With DFT (r2SCAN), we obtain for Sb$_{\mathrm{As}}$ (site 3 of 3) in tetragonal Ni$_{3}$PdSr$_{2}$As$_{4}$ (space group P-4m2) (5% Sb-doped) a density of states N(E) averaged over approximately E$_{F}$ ± 0.4 eV of 0.544 states/eV per atom. Calculations on tetragonal SnYb$_{2}$Ge$_{2}$ (space group P4/mbm) with DFT-PBEsol (remark: doubtful: the average over energy may be far from the value at the Fermi level itself, and can even change the other way) yield a density of states N(E) averaged over approximately E$_{F}$ ± 0.4 eV of 4.103 states/eV per atom. With DFT-PBEsol, we obtain for tetragonal Zn$_{3}$Hf$_{2}$Sc (space group P4/mmm) a density of states N(E) averaged over approximately E$_{F}$ ± 0.4 eV of 0.686 states/eV per atom. Calculations on neutral Pd$_{\mathrm{Sc}}$ (next to 12 Cu and 4 Sc) in trigonal Cu$_{8}$PdSc$_{3}$ (space group P3m1) (supercell of 36 atoms) with DFT (r2SCAN) yield a density of states N(E) averaged over approximately E$_{F}$ ± 0.4 eV of 0.547 states/eV per atom. With hybrid DFT (HSE06), we obtain for tetragonal TaFeBa$_{2}$O$_{6}$ (space group P4/mmm) (remark: not the ground state) a density of states N(E) averaged over approximately E$_{F}$ ± 0.4 eV of 0.002 states/eV per atom and a largest on-site spin moment of 4.180 μB. Calculations on tetragonal Cu$_{8}$La$_{4}$Ge$_{2}$Sb$_{5}$P (space group I-42m) with DFT-PBEsol yield a density of states N(E) averaged over approximately E$_{F}$ ± 0.4 eV of 0.245 states/eV per atom and a mixing energy relative to La$_{2}$Cu$_{4}$GeSb$_{3}$ and La$_{2}$Cu$_{4}$GeP$_{3}$ in the P-4m2 structure of -1.090 meV/atom. With DFT-PBEsol, we obtain for rhombohedral Ag$_{3}$SrSe$_{3}$ (space group R-3) a density of states N(E) averaged over approximately E$_{F}$ ± 0.4 eV of 0.642 states/eV per atom. Calculations on tetragonal SnPt$_{5}$Mg (space group P4/mmm) with DFT (r2SCAN) yield a density of states N(E) averaged over approximately E$_{F}$ ± 0.4 eV of 0.601 states/eV per atom. Calculations on orthorhombic CuPS (space group Pnma) with MS-PBEl yield a density of states N(E) averaged over approximately E$_{F}$ ± 0.4 eV of 0.068 states/eV per atom. With hybrid DFT (HSE06), we obtain for neutral Pt$_{\mathrm{i}}$ in tetragonal Zn$_{2}$Pt$_{2}$Ba (space group I4/mmm) (supercell of 25 atoms) a density of states N(E) averaged over approximately E$_{F}$ ± 0.4 eV of 0.273 states/eV per atom. Calculations on tetragonal ordered Ba$_{2.5}$Ca$_{0.5}$Mg$_{2}$ (space group P4/mmm) with WC yield a density of states N(E) averaged over approximately E$_{F}$ ± 0.4 eV of 0.980 states/eV per atom. Calculations on hexagonal AgF (space group P6$_{3}$/mmc) with DFT-PBEsol yield a density of states N(E) averaged over approximately E$_{F}$ ± 0.4 eV of 0.550 states/eV per atom. As measured, Mn3Ge (P63/mmc) has an ordered moment of 2.4 μB (D0_19, for Mn, 77 K, composition Mn3.4Ge). With hybrid DFT (HSE06), we obtain for hexagonal Mn$_{3}$Ge (space group P6$_{3}$/mmc) a density of states N(E) averaged over approximately E$_{F}$ ± 0.4 eV of 0.516 states/eV per atom, a spin polarization around the Fermi energy of -53.76 % and a largest on-site spin moment of 4.249 μB. With DFT-PBEsol, we obtain for Ga$_{\mathrm{Zn}}$ (next to 6 Ag and 2 Au) in orthorhombic Zn$_{6}$Ag$_{5}$Au (space group Cmmm) (1 of 18 replaced) a density of states N(E) averaged over approximately E$_{F}$ ± 0.4 eV of 0.237 states/eV per atom. Calculations on neutral N$_{\mathrm{i}}$ in orthorhombic Al$_{4}$CuNiCo$_{2}$ (space group Amm2) (supercell of 32 atoms) with DFT (r2SCAN) yield a density of states N(E) averaged over approximately E$_{F}$ ± 0.4 eV of 0.454 states/eV per atom. Calculations on Cd$_{\mathrm{In}}$ in monoclinic ordered Mg$_{2.5}$Zn$_{0.5}$In (space group C2/m) (1 of 8 replaced) with DFT (r2SCAN) yield a density of states N(E) averaged over approximately E$_{F}$ ± 0.4 eV of 0.358 states/eV per atom. Calculations on neutral Mo$_{\mathrm{Se}}$ (next to 2 Mo and 1 Pt) in a sheet of MoVPtSe$_{6}$ (supercell of 27 atoms) with hybrid DFT (HSE06) yield a density of states N(E) averaged over approximately E$_{F}$ ± 0.4 eV of 0.208 states/eV per atom. With DFT (r2SCAN), we obtain for As$_{\mathrm{Sn}}$ in cubic SnZnCu$_{4}$ (space group F-43m) (1 of 4 replaced) a density of states N(E) averaged over approximately E$_{F}$ ± 0.4 eV of 0.231 states/eV per atom. With DFT-PBEsol, we obtain for monoclinic RhIr$_{3}$Si$_{4}$ (space group Pm) a density of states N(E) averaged over approximately E$_{F}$ ± 0.4 eV of 0.350 states/eV per atom. With r2SCAN+D3(BJ)-ATM, we obtain for a neutral Ga-on-Ge antisite (5-fold site) in Ba2AgGa4Ge3 (space group P-4m2) (30-atom cell) a density of states N(E) averaged over approximately E$_{F}$ ± 0.4 eV of 0.316 states/eV per atom. With DFT-PBEsol, we obtain for Pb substituting for Ge in Ca3GeN (space group Pm-3m) (1 in 8) a density of states N(E) averaged over approximately E$_{F}$ ± 0.4 eV of 0.659 states/eV per atom. Calculations on Bi$_{\mathrm{Hf}}$ in monoclinic NbZr$_{5}$Hf$_{2}$N$_{8}$ (space group P2/m) (1 of 4 replaced) with r2SCAN+SOC yield a density of states N(E) averaged over approximately E$_{F}$ ± 0.4 eV of 0.297 states/eV per atom. With DFT (LDA), we obtain for rhombohedral Ni$_{8}$LaCa$_{3}$ (space group R3m) a density of states N(E) averaged over approximately E$_{F}$ ± 0.4 eV of 0.792 states/eV per atom. With rev-vdW-DF2, we obtain for neutral Sc$_{\mathrm{Nb}}$ in tetragonal NbScSi (space group I4/mmm) (supercell of 30 atoms) a density of states N(E) averaged over approximately E$_{F}$ ± 0.4 eV of 0.867 states/eV per atom.